DFT results

Compound & Symmetry & Method & Hole-band spin splitting [meV] & SOC-induced conduction-band spin splitting [meV] \\
\hline
Rb$_{2}$CsOCl & Amm2 & r²SCAN with spin–orbit coupling & 11 & 0.00 \\